{"formula": "Na2Mg2BiSb (sodium magnesium bismuth antimonide)", "sg": "P4mm", "xc": "HSE06", "calculated smallest direct band-gap energy E_g,dir [eV]": 1.19}
{"formula": "NaFeO3 (sodium iron oxide)", "sg": "Fddd", "xc": "r2SCAN+U", "calculated smallest direct band-gap energy E_g,dir [eV]": 1.49}
{"formula": "RbCuTe", "sg": "P63/mmc", "xc": "HSE06", "calculated smallest direct band-gap energy E_g,dir [eV]": 1.51}
{"formula": "BeO (beryllium oxide)", "sg": "Fm-3m", "xc": "PBE", "calculated smallest direct band-gap energy E_g,dir [eV]": 8.31, "expt.": "BeO (P63mc): band gap = 10.6 eV"}
{"formula": "NaYCl4 (sodium yttrium chloride)", "sg": "P2/c", "xc": "r2SCAN0", "calculated smallest direct band-gap energy E_g,dir [eV]": 7.31, "mass density [g/cc]": 2.57, "formation energy with respect to competing phases [meV atom⁻¹]": -1}
{"formula": "Mn3ZrF6 (manganese zirconium fluoride)", "sg": "R-3m", "xc": "r2SCAN+U", "calculated smallest direct band-gap energy E_g,dir [eV]": 0.70}
{"formula": "Lu2HfO5 (lutetium hafnium oxide)", "sg": "C2/c", "xc": "HSE06", "calculated smallest direct band-gap energy E_g,dir [eV]": 6.31}
{"formula": "POBr3", "sg": "Pnma", "xc": "HSE06", "calculated smallest direct band-gap energy E_g,dir [eV]": 4.50}
{"formula": "NaErS2O8", "sg": "P21/m", "xc": "r2SCAN0", "remark": "4f levels left out", "calculated smallest direct band-gap energy E_g,dir [eV]": 9.16}
{"formula": "KBa3MgSb3", "sg": "Pm", "xc": "HSE06", "calculated smallest direct band-gap energy E_g,dir [eV]": 1.35, "mass density [g/cc]": 4.28}
{"formula": "NaO3", "sg": "Imm2", "xc": "HSE06", "calculated smallest direct band-gap energy E_g,dir [eV]": 3.45}
{"formula": "ordered CdBr0.75Cl1.25", "sg": "P-3m1", "xc": "HSEsol", "calculated smallest direct band-gap energy E_g,dir [eV]": 4.49, "mass density [g/cc]": 4.28, "formation energy with respect to competing phases [meV atom⁻¹]": 2}
{"formula": "CsScHfO4 (cesium scandium hafnium oxide)", "sg": "P-1", "xc": "HSE06", "calculated smallest direct band-gap energy E_g,dir [eV]": 5.54}
{"formula": "Rb-Pb compound RbPb", "sg": "C2/c", "xc": "HSE06", "calculated smallest direct band-gap energy E_g,dir [eV]": 0.89}
{"formula": "Na3AuO2 (sodium gold oxide)", "sg": "Ibam", "xc": "HSE06+D3", "calculated smallest direct band-gap energy E_g,dir [eV]": 2.60, "mass density [g/cc]": 6.01, "formation energy with respect to competing phases [meV atom⁻¹]": -21}
{"formula": "RbF (rubidium fluoride)", "sg": "Pm-3m", "xc": "r2SCAN", "calculated smallest direct band-gap energy E_g,dir [eV]": 7.26, "expt.": "RbF (rock salt, Fm-3m): band gap = 10.3 eV (mostly low-temperature values)"}
{"formula": "Cs3Sb7 (cesium antimonide)", "sg": "P21", "xc": "HSE06", "calculated smallest direct band-gap energy E_g,dir [eV]": 1.52}
{"formula": "LiScTiO4 (lithium scandium titanium oxide)", "sg": "Pmc21", "xc": "HSE06", "calculated smallest direct band-gap energy E_g,dir [eV]": 4.36}
{"formula": "ordered Mg2.5Cd0.5Sb2", "sg": "P3m1", "xc": "HSE06", "calculated smallest direct band-gap energy E_g,dir [eV]": 1.33, "mass density [g/cc]": 4.57, "formation energy with respect to competing phases [meV atom⁻¹]": 10}
{"formula": "Na3OsO6H2", "sg": "P21/m", "xc": "HSE06", "calculated smallest direct band-gap energy E_g,dir [eV]": 2.22}
{"formula": "RbCuZnF6", "sg": "Imma", "xc": "r2SCAN", "calculated smallest direct band-gap energy E_g,dir [eV]": 0.85}
{"formula": "beta-K2SO4-type Tl2SeO4", "xc": "HSE06", "calculated smallest direct band-gap energy E_g,dir [eV]": 4.80, "calculated energy gap including spin-orbit interaction [eV]": 4.55, "mass density [g/cc]": 6.45, "formation energy with respect to competing phases [meV atom⁻¹]": -76, "expt.": "density = 6.88 g/cm³ (orthorhombic)"}
{"formula": "CuCoF6 (copper cobalt fluoride)", "sg": "C2/m", "xc": "r2SCAN+U", "calculated smallest direct band-gap energy E_g,dir [eV]": 1.65}
{"formula": "PI3", "sg": "P213", "xc": "HSE06+D3", "calculated smallest direct band-gap energy E_g,dir [eV]": 2.87, "mass density [g/cc]": 4.38, "formation energy with respect to competing phases [meV atom⁻¹]": 24, "expt.": "PI3 (hexagonal, P63): density = 4.18 g/cm³ (X-ray density)"}